Relaxed structures from a DFT study of interstitial Pt in GaAl7N8 (Cm)

They can include metastable forms and reference structures, such as a clean host or a free molecule. Learned potentials proposed many of the starting structures, and made any amorphous part.

A periodic cell (Al56Ga8N64Pt, charge +1, atomic moments summing to 0.8 μB), relaxed in r2SCAN with forces of up to 0.10 eV/Å left:
129
Lattice="-10.0192 -6.2314 0.0014 10.0192 -6.2314 -0.0014 -0.0004 -6.2314 10.7936" pbc="T T T"
N 3.009 -9.323 0.003
N -1.84 -6.242 0
N 3.078 -6.242 0.009
N 8.068 -6.228 0.003
N -1.895 -3.128 0.011
Al 0.027 -3.087 0.009
Ga 0.019 -0.028 0.006
Pt -3.418 -7.887 0.277
Al -2.489 -10.895 0.909
N 0.607 -10.883 0.949
Al 2.483 -10.89 0.925
Al -7.355 -7.766 0.906
Al 2.511 -7.779 0.925
N 5.617 -7.769 0.923
Al 7.523 -7.796 0.907
N -4.404 -4.703 0.895
Al -2.503 -4.682 0.913
Al 2.493 -4.684 0.932
N 5.625 -4.742 0.905
N 0.672 -1.588 0.923
N 0.519 -7.82 0.979
N -5.22 -7.717 0.953
N 0.613 -4.627 0.952
Al -1.388 -7.775 1.132
Al -4.985 -10.892 2.695
N -1.9 -10.878 2.702
Al -0.002 -10.904 2.721
N 3.135 -10.931 2.696
Al -9.989 -7.79 2.691
N 3.085 -7.784 2.714
Al 5.016 -7.79 2.701
N 8.13 -7.794 2.693
Al -4.988 -4.699 2.688
N -1.902 -4.693 2.704
Al -0.006 -4.672 2.726
N 3.136 -4.655 2.701
N -7.011 -7.785 2.801
Al -5.122 -7.786 2.791
N -1.65 -7.791 2.917
Al 0.24 -7.793 2.954
N -4.355 -6.256 3.546
N 5.637 -6.229 3.549
Al -2.478 -12.462 3.591
N 0.564 -12.454 3.605
Al 2.455 -12.453 3.617
Al -7.539 -9.353 3.623
N 0.716 -9.416 3.625
Al 2.593 -9.388 3.626
N 5.601 -9.356 3.583
N -4.393 -9.327 3.585
Al -2.486 -9.334 3.619
Al 7.514 -9.348 3.586
Al -2.461 -6.243 3.629
Al 2.565 -6.191 3.625
N 0.597 -3.125 3.568
N 0.68 -6.166 3.661
Ga -4.992 -12.462 5.396
N -1.906 -12.463 5.396
Al -0.005 -12.466 5.397
N 3.059 -12.456 5.397
N -6.904 -9.353 5.4
N -1.945 -9.358 5.421
Ga 0.001 -9.367 5.432
N 3.136 -9.351 5.418
Al 5.036 -9.353 5.396
Al -4.998 -9.347 5.388
N 8.056 -9.349 5.391
Ga 10.006 -9.345 5.396
Ga -5.008 -6.238 5.381
N -1.886 -6.224 5.427
Al 0.015 -6.212 5.435
N 3.08 -6.228 5.415
Al -2.501 -14.017 6.29
N 0.623 -13.988 6.306
Al 2.518 -14.024 6.289
N 0.619 -10.952 6.328
Al -7.506 -10.893 6.301
N -4.385 -10.864 6.299
Al -2.5 -10.915 6.31
Al 2.512 -10.907 6.301
N 5.635 -10.891 6.291
Al 7.52 -10.907 6.304
N -4.388 -7.823 6.307
Al -2.497 -7.788 6.309
N 0.621 -7.759 6.319
Al 2.517 -7.793 6.299
N 5.631 -7.822 6.309
N 0.621 -4.69 6.329
Al 5.003 -10.939 8.046
N -1.882 -14.018 8.078
Al 0.012 -14.024 8.07
N 3.132 -14.024 8.081
N -6.906 -10.894 8.079
Al -5.014 -10.885 8.059
N -1.905 -10.928 8.111
Al -0.012 -10.908 8.083
N 3.112 -10.906 8.084
N 8.115 -10.9 8.101
Al -4.991 -7.796 8.082
N -1.913 -7.791 8.105
Al -0.019 -7.79 8.092
N 3.09 -7.791 8.099
Al 4.986 -7.793 8.073
Al -0.01 -4.674 8.085
N 0.666 -12.469 8.913
Al -7.553 -12.444 8.95
N -4.448 -12.438 8.947
N 5.604 -9.388 8.88
N 0.583 -6.229 8.939
Al -2.498 -15.566 8.963
N 0.635 -15.576 8.953
Al 2.531 -15.575 8.961
Al -2.529 -12.487 8.981
Al 2.559 -12.467 8.966
N 5.594 -12.471 8.99
Al 7.508 -12.462 8.994
Al -2.488 -9.356 9.002
N 0.559 -9.355 8.981
Al 2.45 -9.357 8.951
N -4.392 -9.349 8.955
Al 0.143 -15.667 10.721
N -7.038 -12.361 10.727
Ga 0.137 -12.351 10.707
Al -5.172 -12.339 10.707
Ga 4.851 -9.536 10.681
N 2.95 -9.414 10.743
N -1.769 -15.58 10.774
Ga 4.995 -15.566 10.784
Al 5.01 -12.496 10.788

A periodic cell (Al56Ga8N64Pt, charge +3, atomic moments summing to 0.8 μB), relaxed in r2SCAN:
129
Lattice="-10.0192 -6.2314 0.0014 10.0192 -6.2314 -0.0014 -0.0004 -6.2314 10.7936" pbc="T T T"
N -1.932 -9.347 0.005
Al -0.015 -9.347 0.008
N 3.018 -9.347 0.004
N -6.955 -6.232 0.004
N 3.064 -6.231 0.003
Al 7.324 -7.72 0.837
Al -2.695 -4.743 0.837
Al -2.534 -10.888 0.902
N 0.59 -10.885 0.934
Al 2.489 -10.895 0.916
N -4.457 -7.765 0.922
Al -2.534 -7.805 0.902
N 0.59 -7.809 0.933
Al 2.489 -7.8 0.915
N 5.495 -7.725 0.936
N -4.524 -4.737 0.937
N 5.562 -4.697 0.92
Al -7.4 -7.72 0.984
N 0.64 -4.653 0.972
Al 2.621 -4.743 0.983
N 0.639 -1.579 0.972
Pt -0.759 -3.116 1.499
N 8.159 -7.848 2.64
N -1.86 -4.614 2.64
Al -4.98 -10.915 2.732
N -1.913 -10.906 2.691
Al -0.01 -10.877 2.709
N 3.085 -10.899 2.714
Al 4.964 -10.903 2.717
Al -4.981 -7.779 2.732
N -1.912 -7.788 2.691
Al -0.009 -7.817 2.709
N 3.085 -7.796 2.713
Al 4.964 -7.792 2.717
N -6.895 -7.773 2.755
N 3.125 -4.69 2.754
Al 0.162 -13.914 2.89
Al 0.163 -4.779 2.89
Al -2.483 -12.441 3.6
Al 2.534 -12.421 3.642
N -4.419 -9.347 3.61
Al -2.513 -9.347 3.604
N 0.607 -9.347 3.572
Al 2.495 -9.347 3.615
N 5.585 -9.347 3.599
Al -2.482 -6.253 3.6
Al 2.535 -6.273 3.641
N 5.655 -6.256 3.557
N -4.363 -6.206 3.558
N 0.631 -12.378 3.67
Al -7.415 -9.347 3.665
Al 7.443 -9.347 3.66
N 0.632 -6.316 3.669
N 0.7 -3.115 3.653
Ga -4.994 -12.464 5.41
N -1.891 -12.474 5.383
N 3.077 -12.468 5.413
N -6.887 -9.347 5.446
Al -4.983 -9.347 5.427
N -1.954 -9.347 5.394
Ga -0.002 -9.347 5.412
N 3.103 -9.347 5.407
Al 5.003 -9.347 5.412
N 8.078 -9.347 5.4
Ga -4.994 -6.228 5.41
N -1.89 -6.22 5.383
N 3.077 -6.225 5.413
Ga 0.002 -15.578 5.484
Al 0.008 -12.44 5.453
Al 0.009 -6.254 5.453
Al -2.496 -14.015 6.309
N 0.619 -13.975 6.346
Al 2.518 -14.02 6.326
Al -7.501 -10.905 6.327
N -4.385 -10.88 6.328
Al -2.499 -10.908 6.298
N 0.625 -10.929 6.336
Al 2.514 -10.912 6.292
N 5.642 -10.867 6.311
Al 7.523 -10.91 6.308
N -4.385 -7.813 6.327
Al -2.499 -7.785 6.297
N 0.625 -7.765 6.336
Al 2.514 -7.782 6.292
N 5.642 -7.826 6.311
N 0.619 -4.718 6.345
Al -0.006 -17.139 8.12
Al -4.978 -13.997 8.08
N -1.908 -14.015 8.103
Al -0.006 -14.018 8.12
N 3.095 -14.022 8.115
Al 4.99 -14.02 8.094
N -6.924 -10.904 8.117
Al -5.029 -10.905 8.096
N -1.893 -10.906 8.092
Al -0.004 -10.91 8.091
N 3.152 -10.941 8.07
Al 5.04 -10.928 8.079
N 8.111 -10.91 8.101
N -1.893 -7.788 8.092
Al -0.005 -7.785 8.091
N 3.152 -7.753 8.07
Al 2.625 -9.347 8.807
N -4.428 -9.347 8.939
Al -2.533 -9.347 8.934
N 0.702 -9.347 8.879
Al -2.499 -15.578 8.991
N 0.573 -15.579 9.009
Al 2.48 -15.579 8.997
Al -7.517 -12.46 8.988
N -4.423 -12.454 9.002
Al -2.525 -12.457 8.975
Al 2.502 -12.466 8.987
N 5.596 -12.472 9.001
Al 7.494 -12.468 8.974
N 0.607 -12.447 8.98
N 5.598 -9.347 8.954
N 0.607 -6.248 8.98
Al 0.929 -9.348 10.64
Ga 4.971 -15.578 10.775
Al -5.058 -12.471 10.775
N -1.994 -12.47 10.792
Ga -0.055 -12.487 10.785
Al 4.962 -12.454 10.773
N 8.025 -12.456 10.791
Ga 9.964 -12.438 10.784
N -2.325 -9.347 10.778
N 2.884 -9.347 10.775
Ga 5.009 -9.346 10.775

A periodic cell (Al56Ga8N64Pt, charge +4), relaxed in r2SCAN with forces of up to 0.12 eV/Å left:
129
Lattice="-10.0192 -6.2314 0.0014 10.0192 -6.2314 -0.0014 -0.0004 -6.2314 10.7936" pbc="T T T"
N -1.95 -9.355 0.013
Al -0.011 -9.345 0
N 3.048 -9.332 0.003
N -1.924 -6.209 0.01
N 8.038 -6.248 0.008
N 3.087 -3.088 0.005
Al -7.368 -7.558 0.788
Al 3.457 -4.8 0.818
Al -2.522 -10.913 0.906
N 0.594 -10.892 0.929
Al 2.496 -10.851 0.91
Al -2.464 -7.762 0.92
N 0.607 -7.822 0.931
Al 2.5 -7.8 0.913
Al 7.495 -7.816 0.923
N -4.388 -7.71 0.934
N -4.393 -4.694 0.941
Al -2.515 -4.661 0.917
N 5.445 -4.731 0.91
N 0.665 -1.674 0.939
N 5.633 -7.804 0.954
N 0.355 -4.564 0.977
Pt 1.807 -3.302 1.71
Al -0.068 -13.981 2.747
N -1.96 -10.912 2.696
Al -0.033 -10.901 2.707
N 3.092 -10.929 2.695
Al 4.998 -10.909 2.708
N -6.938 -7.861 2.664
Al -4.964 -7.795 2.71
N -1.914 -7.791 2.713
Al -0.013 -7.808 2.711
N 3.092 -7.786 2.702
Al 4.986 -7.807 2.716
N 8.104 -7.811 2.709
N -1.998 -4.682 2.743
N 3.133 -4.66 2.726
Al -4.878 -10.902 2.811
Al -0.168 -4.764 2.781
N 0.682 -3.155 3.501
Al -2.499 -12.481 3.623
N 0.569 -12.467 3.597
Al 2.458 -12.437 3.612
N 0.604 -9.362 3.559
Al 2.505 -9.359 3.605
N 5.568 -9.351 3.611
Al 7.449 -9.351 3.615
N -4.418 -9.33 3.634
Al -2.49 -9.337 3.62
Al -2.543 -6.254 3.629
Al 2.454 -6.281 3.614
N 5.623 -6.255 3.578
N -4.437 -6.248 3.57
N 0.572 -6.244 3.608
Al -7.359 -9.332 3.871
N -1.898 -12.476 5.402
Al -0.002 -12.464 5.415
N 3.044 -12.484 5.388
Ga 4.999 -12.467 5.414
N -1.955 -9.357 5.407
Ga -0.001 -9.361 5.406
N 3.094 -9.356 5.401
Al 4.994 -9.354 5.406
N 8.078 -9.352 5.389
Al -0.009 -6.254 5.415
N -1.906 -6.236 5.403
N 3.053 -6.229 5.39
Ga 5.007 -6.248 5.424
Ga -0.028 -15.597 5.503
Al -4.93 -9.349 5.473
N -6.839 -9.347 5.554
Al -2.502 -14.017 6.313
N 0.629 -14.002 6.314
N 0.62 -10.95 6.323
Al -7.495 -10.932 6.35
N -4.373 -10.899 6.333
Al -2.484 -10.923 6.314
Al 2.507 -10.909 6.303
N 5.624 -10.874 6.314
Al 7.511 -10.922 6.302
N -4.371 -7.808 6.331
Al -2.484 -7.789 6.311
N 0.621 -7.767 6.319
Al 2.508 -7.804 6.302
N 5.628 -7.836 6.319
N 0.633 -4.722 6.319
Al 2.517 -14.002 6.36
Al -4.999 -14.014 8.086
N -1.879 -14.017 8.099
Al 0.013 -14.02 8.113
N 3.12 -14.02 8.117
Al -10.009 -10.908 8.105
N -6.899 -10.901 8.109
Al -5 -10.913 8.102
N -1.889 -10.909 8.104
Al -0.001 -10.919 8.089
N 3.124 -10.907 8.106
Al 5.022 -10.916 8.082
N 8.139 -10.913 8.092
Al -5.005 -7.804 8.084
N -1.882 -7.8 8.099
Al 0.002 -7.8 8.079
N 3.115 -7.798 8.111
Al 2.473 -9.362 8.945
N 5.649 -9.351 8.932
Al -2.457 -15.58 8.969
N 0.59 -15.585 9.003
Al 2.503 -15.577 8.998
N -4.391 -12.471 8.991
Al -2.488 -12.46 8.987
N 0.647 -12.458 8.966
Al 2.533 -12.469 8.982
N 5.649 -12.476 8.95
Al 7.537 -12.477 8.953
Al -7.489 -12.445 8.956
N -4.407 -9.351 8.955
Al -2.527 -9.351 8.963
N 0.592 -9.356 8.987
N 0.63 -6.251 8.965
Ga -0.037 -18.639 10.749
Ga -4.838 -15.471 10.739
N 3.205 -12.562 10.744
Al 5.125 -12.637 10.696
N -6.856 -12.332 10.733
Al -0.153 -9.343 10.679
Ga 0.038 -12.475 10.785
Al -4.949 -12.4 10.769
Ga -5.022 -9.371 10.791
N -1.982 -9.332 10.772

A periodic cell (Al28Ga4N32Pt, charge +4), relaxed in r2SCAN with forces of up to 0.38 eV/Å left:
65
Lattice="-5.0094 -6.2314 -5.3961 5.0094 -6.2314 5.3961 -5.0098 -6.2314 5.3975" pbc="T T T"
Al -4.947 -7.791 -2.623
Al -2.336 -3.324 -1.917
N -4.357 -9.366 -1.824
Al -2.472 -9.337 -1.809
Al -2.499 -6.265 -1.814
N -4.394 -6.194 -1.796
Al -7.482 -9.339 -1.734
N -1.937 -12.471 0.015
Al -5.191 -12.368 0.043
Ga -5.022 -9.341 -0.009
N -1.899 -9.34 -0.019
N -1.947 -6.212 -0.025
N -1.928 -3.028 -0.034
Ga -9.874 -12.464 0.111
N -6.968 -9.333 0.056
Al -2.535 -7.782 0.842
Al -7.546 -10.886 0.896
N -4.408 -10.931 0.905
Al -2.534 -10.85 0.897
N 0.591 -10.83 0.93
N -4.419 -7.75 0.888
N 0.579 -7.799 0.911
Al -2.491 -4.681 0.892
N 0.584 -4.633 0.925
N 0.595 -1.606 0.963
N -6.851 -11.022 2.632
Al -0.19 -7.78 2.583
N -6.878 -14.02 2.678
Al -4.994 -13.98 2.734
Al -4.959 -10.949 2.68
N -1.891 -10.887 2.695
Al -0.009 -10.911 2.692
Al -4.887 -7.865 2.653
N -2.05 -7.794 2.67
N -1.918 -4.66 2.705
Al 0.021 -4.662 2.705
N -1.819 -14.01 2.854
N -4.581 -6.192 3.544
N -4.357 -15.515 3.589
N -4.34 -12.458 3.552
N -4.452 -9.38 3.599
Al -2.552 -9.364 3.582
N 0.664 -9.246 3.557
N 0.352 -6.308 3.636
Al -2.542 -6.216 3.571
Al -2.463 -12.428 3.657
Pt 1.787 -7.616 4.405
Al -5.016 -15.545 5.373
Al -0.004 -12.451 5.394
Ga -5.015 -12.447 5.373
N -1.902 -12.433 5.445
Ga -0.102 -9.407 5.412
Al -4.967 -9.337 5.401
N -1.997 -9.336 5.371
N -2.047 -6.223 5.39
N 0.656 -7.718 6.228
Al -2.553 -13.985 6.279
Al -2.531 -10.893 6.304
N 0.654 -10.912 6.266
Al -2.521 -7.801 6.316
Al 2.664 -7.782 6.561
N -1.791 -10.794 8.028
Al 0.119 -10.737 8.009
N -1.893 -14.032 8.115
Al -1.575 -12.315 8.921

A periodic cell (Al56Ga8N64Pt, charge +2), relaxed in r2SCAN with forces of up to 0.22 eV/Å left:
129
Lattice="-10.0192 -6.2314 0.0014 10.0192 -6.2314 -0.0014 -0.0004 -6.2314 10.7936" pbc="T T T"
N -1.975 -6.228 0.021
N 8.045 -6.235 0.02
Pt -0.802 -3.115 0.624
Al -2.51 -10.886 0.913
N 0.597 -10.894 0.914
Al 2.498 -10.897 0.904
N -4.431 -7.762 0.913
Al -2.51 -7.807 0.913
N 0.596 -7.8 0.913
Al 2.498 -7.797 0.904
N 5.588 -4.7 0.911
N 0.718 -4.587 0.934
N 0.719 -1.643 0.933
Al -7.354 -7.726 0.972
N 5.492 -7.71 0.953
Al 7.333 -7.65 1.014
N -4.528 -4.752 0.954
Al -2.686 -4.812 1.015
Al 2.665 -4.737 0.972
Al -0.008 -14.037 2.749
Al -4.974 -10.903 2.729
N -1.913 -10.901 2.701
Al -0.01 -10.909 2.698
N 3.067 -10.914 2.708
Al 4.95 -10.912 2.737
N -6.872 -7.794 2.735
Al -4.974 -7.791 2.729
N -1.913 -7.793 2.701
Al -0.009 -7.785 2.698
N 3.066 -7.781 2.708
Al 4.949 -7.782 2.737
N 8.091 -7.77 2.74
N -1.928 -4.692 2.742
Al -0.008 -4.656 2.75
N 3.148 -4.669 2.733
N 0.605 -9.347 3.543
N 0.586 -12.475 3.582
Al 2.486 -12.467 3.6
Al -2.5 -12.438 3.636
Al -7.486 -9.347 3.631
N -4.403 -9.347 3.61
Al -2.503 -9.347 3.607
Al 2.493 -9.347 3.599
N 5.578 -9.347 3.589
Al 7.475 -9.347 3.621
Al -2.499 -6.256 3.636
N -4.386 -6.228 3.562
N 0.586 -6.218 3.582
Al 2.486 -6.227 3.6
N 5.633 -6.235 3.561
N 0.64 -3.115 3.59
Ga -0.002 -15.578 5.423
Ga -5.009 -12.454 5.394
N -1.893 -12.452 5.412
Al 0.004 -12.467 5.389
N 3.06 -12.484 5.375
N -6.905 -9.347 5.415
Al -4.998 -9.347 5.411
N -1.951 -9.347 5.403
Ga 0.001 -9.347 5.383
N 3.111 -9.347 5.393
Al 5.021 -9.347 5.396
N 8.072 -9.347 5.401
Ga -5.009 -6.24 5.394
N -1.893 -6.242 5.412
Al 0.004 -6.226 5.389
N 3.06 -6.21 5.375
Al -2.481 -14.012 6.298
N 0.609 -13.982 6.325
Al 2.499 -14.026 6.3
Al -7.52 -10.9 6.302
N -4.388 -10.876 6.322
Al -2.495 -10.905 6.307
N 0.629 -10.949 6.279
Al 2.518 -10.927 6.252
N 5.655 -10.877 6.286
Al 7.539 -10.913 6.296
N -4.388 -7.817 6.322
Al -2.495 -7.789 6.307
Al 2.518 -7.767 6.252
N 5.655 -7.816 6.286
N 0.629 -7.744 6.279
N 0.609 -4.711 6.324
N 3.208 -10.98 8.016
N 3.208 -7.715 8.016
Al -4.931 -13.976 8.054
N -1.903 -14.004 8.106
Al 0.002 -14.014 8.101
N 3.084 -14.02 8.092
Al 4.973 -14.018 8.075
Al 5.089 -10.95 8.053
N -6.935 -10.906 8.094
Al -5.047 -10.908 8.076
N -1.872 -10.884 8.109
Al 0.032 -10.898 8.05
N 8.116 -10.922 8.105
N -1.872 -7.811 8.11
Al 0.032 -7.797 8.05
Al 0.002 -4.68 8.101
N 0.867 -9.347 8.732
Al 2.773 -9.348 8.691
N -4.478 -9.347 8.903
Al -2.599 -9.347 8.905
N 5.614 -9.347 8.923
Al -2.478 -15.579 8.98
N 0.58 -15.578 8.996
Al 2.49 -15.579 8.987
Al -7.503 -12.463 8.968
Al 2.517 -12.463 8.966
N 5.62 -12.487 8.993
Al 7.519 -12.486 8.993
N -4.4 -12.439 8.994
Al -2.501 -12.439 8.994
N 0.62 -12.435 8.959
N 0.62 -6.259 8.959
Al 1.167 -9.347 10.488
N 3.008 -9.347 10.713
Ga -4.947 -15.578 10.76
N -1.925 -15.579 10.793
Al -0.006 -15.578 10.789
N 3.034 -15.578 10.79
N -6.933 -12.464 10.778
Al -5.036 -12.471 10.764
Ga -0.019 -12.451 10.779
N 3.086 -12.462 10.776
Al 4.983 -12.454 10.763
Ga -5.007 -9.347 10.781
N -2.56 -9.347 10.788
Ga -0.019 -6.242 10.779

A periodic cell (Al28Ga4N32Pt, charge +2), relaxed in r2SCAN with forces of up to 0.24 eV/Å left:
65
Lattice="-5.0094 -6.2314 -5.3961 5.0094 -6.2314 5.3961 -5.0098 -6.2314 5.3975" pbc="T T T"
Al -5.023 -7.733 -2.745
Al -2.77 -9.467 -1.871
N -4.621 -9.362 -1.911
Al -7.268 -9.309 -1.932
N -4.424 -6.232 -1.795
Al -2.543 -6.216 -1.755
Al -2.503 -3.12 -1.793
Pt -0.797 -8.48 -0.711
N -1.95 -12.408 -0.022
N -7.071 -9.388 0.004
Ga -4.927 -9.324 0.012
N -2.563 -9.286 0.017
N -2.009 -6.18 0.031
N -1.895 -3.091 -0.002
N -4.507 -10.968 0.915
Al -2.581 -10.907 0.919
N 0.604 -7.891 0.873
Al -2.546 -4.62 0.9
N 0.613 -4.641 0.895
N 0.641 -1.597 0.913
Al -7.31 -11.077 1
N 0.799 -11.024 0.983
N -4.585 -7.68 0.957
Al -2.695 -7.694 0.975
Al -4.848 -13.935 2.582
N -1.879 -13.936 2.635
Al -0.059 -4.737 2.631
Al -4.993 -10.867 2.721
N -1.878 -10.865 2.657
Al 0.02 -10.904 2.676
Al -5.054 -7.751 2.75
N -1.931 -7.78 2.683
Al -0.039 -7.827 2.677
N -1.921 -4.71 2.668
N -6.882 -14.108 2.801
N -6.867 -10.932 2.776
N -4.191 -15.537 3.465
N -4.335 -12.403 3.519
N 0.621 -9.357 3.529
N 0.585 -6.247 3.531
Al -2.461 -12.409 3.561
N -4.417 -9.311 3.588
Al -2.516 -9.332 3.569
N -4.403 -6.189 3.568
Al -2.511 -6.238 3.599
Al 2.481 -6.226 3.58
Ga -5.023 -12.389 5.341
Al 0.019 -6.258 5.326
Al -3.962 -15.791 5.393
N -1.927 -12.434 5.362
Al -0.036 -12.403 5.382
N -1.952 -9.367 5.369
Al -5.003 -9.337 5.387
Ga -0.01 -9.344 5.352
N -1.858 -6.321 5.389
Ga -5.007 -6.231 5.396
N 0.649 -7.751 6.228
Al 2.533 -7.755 6.244
Al -2.372 -13.954 6.315
Al -2.51 -10.903 6.273
N 0.582 -10.901 6.307
Al -2.492 -7.849 6.275
N -1.936 -14.016 8.116
N -1.932 -10.905 8.079
Al -0.011 -10.879 8.083

A periodic cell (Al28Ga4N32Pt, charge +2), relaxed in r2SCAN with forces of up to 0.53 eV/Å left:
65
Lattice="-5.0094 -6.2314 -5.3961 5.0094 -6.2314 5.3961 -5.0098 -6.2314 5.3975" pbc="T T T"
Al -5.028 -7.818 -2.653
N -4.381 -9.355 -1.781
N -4.416 -6.255 -1.81
Al -2.521 -6.22 -1.8
Al -2.502 -9.354 -1.748
Al -5.048 -12.435 0.001
N -6.971 -9.367 -0.006
Ga -5.022 -9.358 0.032
N -1.897 -9.36 0.03
Al 0.002 -9.366 0.017
Al -5.064 -6.308 -0.04
N -1.987 -6.214 0
Ga -0.017 -6.223 0.018
N -4.405 -10.954 0.908
Al -7.528 -10.904 0.901
Al -2.515 -10.927 0.882
N 0.611 -10.921 0.899
N -4.398 -7.759 0.905
Al -2.512 -7.799 0.872
N 0.616 -7.82 0.904
Al -2.806 -4.807 0.9
Pt -0.775 -3.293 0.904
N 0.644 -1.65 0.895
N 0.822 -4.693 1.003
N -1.867 -10.979 2.647
N -1.853 -7.729 2.633
N -1.912 -4.651 2.615
N -1.954 -14.001 2.733
Al 0.001 -10.969 2.66
N -6.919 -10.895 2.705
Al -5.009 -10.906 2.68
Al -4.993 -7.806 2.679
Al 0.014 -7.765 2.661
N -6.932 -14.026 2.756
Al -5.047 -14.011 2.781
Al 0.087 -4.7 2.792
N -4.216 -9.36 3.405
Al -2.285 -9.351 3.36
N 0.503 -9.367 3.492
Al 2.423 -9.349 3.549
N -4.427 -15.586 3.609
Al -2.538 -15.56 3.608
Al -2.526 -12.451 3.613
N -4.416 -12.435 3.59
N -4.381 -6.258 3.557
Al -2.499 -6.253 3.573
N 0.598 -6.267 3.627
Al 2.499 -6.28 3.623
Al -3.911 -9.418 5.165
N -2.04 -9.355 5.339
N -1.923 -12.515 5.388
Ga 0.087 -9.325 5.376
N 2.434 -9.328 5.422
N 3.035 -6.277 5.412
Ga 4.975 -6.265 5.374
N -1.933 -6.21 5.369
Al -2.512 -14.048 6.298
N 0.355 -10.993 6.341
Al -2.243 -10.993 6.391
Al -2.332 -7.74 6.352
N 0.422 -7.709 6.374
Al 2.315 -7.706 6.37
N -1.894 -14.049 8.104
N -1.897 -10.927 8.202
Al -0.034 -10.921 8.183

A periodic cell (Al56Ga8N64Pt), relaxed in r2SCAN with forces of up to 0.15 eV/Å left:
129
Lattice="-10.0192 -6.2314 0.0014 10.0192 -6.2314 -0.0014 -0.0004 -6.2314 10.7936" pbc="T T T"
N -1.87 -9.353 -0.001
Ga -5.013 -9.346 0.029
Al -4.984 -6.249 0.019
Al 5.035 -6.211 0.021
Ga -4.982 -3.114 0.023
N -1.92 -3.122 0.004
N 3.048 -3.116 0.005
N 0.703 -10.891 0.836
N 0.704 -7.81 0.842
Al -2.473 -10.911 0.894
Al 2.576 -10.918 0.869
Al -7.549 -7.776 0.885
Al -2.476 -7.796 0.895
Al 2.577 -7.777 0.873
Al 7.531 -7.793 0.918
N 5.628 -7.746 0.945
N -4.395 -4.713 0.945
Al -2.491 -4.682 0.924
Al 2.47 -4.685 0.888
N 0.584 -4.644 0.909
N 0.583 -1.591 0.905
N -4.37 -7.763 0.951
N 5.653 -4.696 0.954
Al 0.202 -11.081 2.585
N -1.665 -11.042 2.578
N -7.006 -7.694 2.641
N -1.668 -7.708 2.576
Al 0.184 -7.642 2.594
N 3.024 -4.761 2.644
N 3.081 -10.899 2.704
Al 5.009 -10.895 2.717
N 3.093 -7.794 2.708
Al 5.019 -7.781 2.72
N 8.138 -7.808 2.71
Al -5.116 -7.74 2.677
N -1.889 -4.688 2.718
Al 4.917 -4.715 2.681
Al 0.029 -4.65 2.716
Al 0.038 -1.599 2.715
Al -1.437 -9.403 3.376
N 0.529 -9.36 3.502
N 0.631 -12.511 3.637
Al 2.505 -12.466 3.62
Al -2.46 -12.444 3.578
N -5.243 -9.355 3.58
Al 7.517 -9.36 3.598
Al -7.316 -9.343 3.599
Al 2.523 -9.347 3.585
N 5.597 -9.34 3.605
Al -2.481 -6.299 3.592
N -4.404 -6.218 3.564
N 0.63 -6.201 3.634
Al 2.505 -6.225 3.616
N 5.645 -6.215 3.561
N 0.688 -3.123 3.567
Pt -3.415 -9.059 4.256
Al -0.013 -12.456 5.405
N 3.057 -12.474 5.413
Ga -5.001 -12.449 5.41
N -1.916 -12.44 5.392
Ga -9.995 -9.346 5.383
N 3.084 -9.347 5.39
Al 5.017 -9.348 5.402
N 8.068 -9.342 5.395
Ga -5.01 -6.248 5.419
N -1.91 -6.232 5.407
Al -0.014 -6.23 5.405
N 3.066 -6.216 5.409
N -7.088 -9.351 5.529
N -1.756 -9.335 5.482
Ga 0.16 -9.334 5.498
Al -5.249 -9.388 5.61
Al -2.498 -14.013 6.296
N 0.565 -13.967 6.335
N 0.657 -10.957 6.337
Al -2.525 -10.888 6.292
Al 2.544 -10.918 6.322
N 5.619 -10.869 6.328
Al 7.52 -10.9 6.299
Al -2.527 -7.775 6.311
Al 2.551 -7.772 6.32
N 5.62 -7.824 6.325
N 0.668 -7.72 6.34
N 0.563 -4.721 6.337
Al 2.442 -13.998 6.352
Al -7.584 -10.931 6.354
N -4.436 -10.9 6.408
N -4.464 -7.81 6.419
Al -4.993 -14.025 8.115
N -1.912 -14.015 8.099
Al -0.017 -14.015 8.104
N 3.085 -14.014 8.132
N -6.925 -10.912 8.128
N -1.902 -10.904 8.09
Al -0.005 -10.906 8.102
N 3.124 -10.897 8.11
Al 5.023 -10.9 8.115
N 8.107 -10.909 8.102
Al 10.001 -10.909 8.104
N -1.901 -7.784 8.101
Al -0.003 -7.784 8.102
N 3.128 -7.799 8.108
Al 4.979 -14.007 8.171
Al -5.028 -10.924 8.166
N 0.622 -12.455 8.948
N 0.627 -6.237 8.946
Al -2.488 -15.578 8.999
N 0.589 -15.578 8.98
Al 2.49 -15.579 8.997
Al -7.497 -12.474 9.003
N -4.411 -12.476 9.022
Al -2.517 -12.456 8.982
Al 2.518 -12.451 9.006
N 5.604 -12.451 9.023
Al 7.498 -12.466 8.985
N -4.393 -9.349 8.984
Al -2.498 -9.347 8.993
N 0.59 -9.346 8.99
Al 2.501 -9.347 8.996
N 5.638 -9.347 8.98
Al 0.038 -15.58 10.775
N 3.092 -15.579 10.785
N -6.885 -12.479 10.782
N -1.96 -12.462 10.773
Ga -0.014 -12.455 10.768
N 8.06 -12.473 10.773
N 3.134 -12.445 10.786
Al -0.019 -9.35 10.788
Ga -0.014 -6.245 10.762
